TbCo5P3 [Pnma] by r2SCAN meta-GGA → highest spin magnetic moment μ_spin in any atom-centred sphere with 4f moments left out 1.42 Bohr magnetons, energy of the most stable non-altermagnetic spin configuration with respect to the most stable altermagnetic one -1.0 meV per magnetic atom
La3Pt4 [R-3] by r2SCAN meta-GGA → absorptive part ε2 of the interband dielectric function averaged from 800 to 2500 nm 32
Pt5Cu [Cmmm] by r2SCAN meta-GGA → G 79.2 GPa, elastic modulus (E) 215 GPa, Poisson ratio (ν) 0.36, ρ 19.5 g/cm^3, hydrostatic bulk modulus 254 GPa, universal anisotropy index A^U 0.37
A15 V3Al by r2SCAN meta-GGA → EFG Vzz (V) 2.05 ×10²¹ V/m², quadrupole asymmetry parameter for vanadium 0.93, absolute value of eQV_zz/h at the vanadium nucleus 2.58 MHz, highest V NQR frequency 0.501 MHz, EFG Vzz (Al) 0.38 ×10²¹ V/m², quadrupole asymmetry parameter for aluminum 0.00
Ga2Se3 [P6122] by r²SCAN+rVV10 → valence-band separation Ev1 − Ev2 0.25 eV
SrMn2Si2 [I4/mmm] by r2SCAN meta-GGA → ε1 at 633 nm 15, imaginary part of the relative permittivity at 633 nm 19
La3Mg2Pd2Si4 [Immm] by r2SCAN meta-GGA → imaginary part of the interband dielectric function at 0.5 eV 32, imaginary part of the interband dielectric function at 0.75 eV 33, imaginary part of the interband dielectric function at 1 eV 23, imaginary part of the interband dielectric function at 1.25 eV 21, imaginary part of the interband dielectric function at 1.5 eV 21, imaginary part of the interband dielectric function at 2 eV 19
Sc5Ni4Pt [P4/mmm] by r2SCAN meta-GGA → nearest-neighbour Sc–Ni distance 2.73 Å, nearest-neighbour Sc–Pt distance 2.82 Å
NaTl3MnCl6 [R-3c] by r²SCAN+U+rVV10 → average volume per atom 27 Å³/atom
Pt2SnSe3 [P-3m1] by r2SCAN meta-GGA → imaginary part of the interband dielectric function at 0.5 eV 61, imaginary part of the interband dielectric function at 0.75 eV 45, imaginary part of the interband dielectric function at 1 eV 34, imaginary part of the interband dielectric function at 1.25 eV 18, imaginary part of the interband dielectric function at 1.5 eV 14, imaginary part of the interband dielectric function at 2 eV 17
Sc2ZrSe4 [C2/m] by r2SCAN meta-GGA → formation energy from the elements -1.8 eV/atom
Mg2MnTa2O8 [C2/c] by HSE06 hybrid DFT → calculated band gap Eg 4.4 eV
Pd5Te [C2/m] by r2SCAN meta-GGA → G 25.2 GPa, elastic modulus (E) 71.6 GPa, Poisson ratio (ν) 0.42, ρ 11.3 g/cm^3, hydrostatic bulk modulus 152 GPa, universal anisotropy index A^U 22
RbKPbS2 [C2/m] by r²SCAN+rVV10 shifted to the HSE06 gap → principal refractive index at 589 nm (axis inclined 13° to c) 2.11, refractive index n at 26° from [100] (λ = 589 nm) 2.26, refractive index n along [010] at λ = 589 nm 2.46
KNiCoCl6 [P312] by r²SCAN+U+rVV10 → density-of-states mass of conduction electrons 19 m₀, effective density of states at the conduction band edge at 300 K 2e+21 cm⁻³, energy difference from the first conduction band to the next with the same spin 0.02 eV, energy separation to the opposite-spin conduction band minimum 0.00 eV, valence-band hole effective mass 6.8 m₀, mdh* 8.7 m₀
RbGaPH [P3m1] by HSE06 hybrid DFT → calculated smallest valence-to-conduction band separation at the same k-point 2.55 eV, calculated energy gap including spin-orbit interaction 2.54 eV
CuInTiSe2S [Cmcm] by r2SCAN meta-GGA → bulk modulus 41 GPa
Ta3RuB7 [Cmcm] by r2SCAN meta-GGA → nearest-neighbour B–B distance 1.67 Å, nearest-neighbour Ru–B distance 2.21 Å, nearest-neighbour Ta–B distance 2.35 Å
Na2Si2Se5 [Cmcm] by HSE06 hybrid DFT → calculated smallest valence-to-conduction band separation at the same k-point 3.55 eV, calculated energy gap including spin-orbit interaction 3.46 eV
CuTa2Se6 [C2/m] by r²SCAN+rVV10 → D(EF) with spin-orbit interaction 0.46 per eV per atom
IrPd8 [I4/mmm] by r2SCAN meta-GGA → net magnetic moment μ 0.5 μB/atom
ZrCrMn [Imma] by r2SCAN meta-GGA → ρλ along the worst axis 16.1 ×10⁻¹⁶ Ω m², current spin polarization -13 %
SrLuGe4N7 [P63mc] by r2SCAN meta-GGA → valence-band separation Ev1 − Ev2 0.00 eV
HoRhSi [Pnma] by r2SCAN meta-GGA → imaginary part of the interband dielectric function at 0.5 eV 35, imaginary part of the interband dielectric function at 0.75 eV 33, imaginary part of the interband dielectric function at 1 eV 32, imaginary part of the interband dielectric function at 1.25 eV 23, imaginary part of the interband dielectric function at 1.5 eV 18, imaginary part of the interband dielectric function at 2 eV 13
Pr4Mg5Ge6 [Cmc21] by r2SCAN meta-GGA → formation energy from the elements -0.7 eV/atom
Sc2Co3Si4 [Cmce] by r2SCAN meta-GGA → Bader partial charge averaged over Sc sites 1.54 e, Bader partial charge averaged over Co sites -0.76 e, Bader partial charge averaged over Si sites -0.20 e
RbHg3F9 [P6/mmm] by r2SCAN meta-GGA → Fermi-level density of states 0.31 per eV per atom
NaPbAuS2 [P2/c] by r²SCAN+rVV10 → valence-band separation Ev1 − Ev2 0.70 eV
LaNiRh2Ga4 [R-3m] by r2SCAN meta-GGA → optical reflectivity R at 450 nm 46 %, optical reflectivity R at 550 nm 48 %, optical reflectivity R at 633 nm 52 %, optical reflectivity R at 650 nm 53 %
Y3Mg3RhPtCu [P-6] by r2SCAN meta-GGA → perceptual lightness L* 81, a* coordinate in CIELAB color space 0.00, b* value 4, CIELAB chroma 4
TiW [Pmmn] by r2SCAN meta-GGA → nearest-neighbour Ti–W distance 2.63 Å, nearest-neighbour W–W distance 2.65 Å
InPS4 [C2/m] by r²SCAN+rVV10 shifted to the HSE06 gap → calculated absorption onset relative to the band gap 0.42 eV, direct absorption edge (α = 10 μm⁻¹) 3.39 eV, absorption coefficient at 589 nm from direct transitions 0.00 per μm, ideal solar cell efficiency for a 0.5 μm thick absorber with direct absorption only 7.3 %